DFT results

| Compound | System | Theory | Remark | Energy relative to AbC AbbA stacking [meV per unit cell] | Interlayer spacing between the facing atomic planes [Å] | Electrostatic potential step (vacuum above minus below) [mV] |
|---|---|---|---|---|---|---|
| bilayer of GaSe-type GaInS2 (S-In-Ga-S from the bottom) on HfSe2 in AbC CaaC stacking | stacking listed bottom to top, anions in uppercase, layers strained to a common in-plane lattice constant | LDA | not checked against measurements | 71.46 | 3.530 | 439.5 |
| bilayer of GaSe-type Ga2SSe (Se-Ga-Ga-S from the bottom) on ZrS2 in AbC CaaC stacking | stacking listed bottom to top, anions in uppercase, layers strained to a common in-plane lattice constant | LDA | not checked against measurements | 67.74 | 3.521 | 25.7 |
| bilayer of GaSe-type Ga2SSe (S-Ga-Ga-Se from the bottom) on PtSe2 with its upper layer shifted 5/12 of the cell's long diagonal from AbC CaaC stacking | letters from the bottom, anions uppercase, strained to a common lattice, AbC AbbA reached at 1/3 | r2SCAN+rVV10 | not checked against measurements | 9.71 | 3.200 | 336.7 |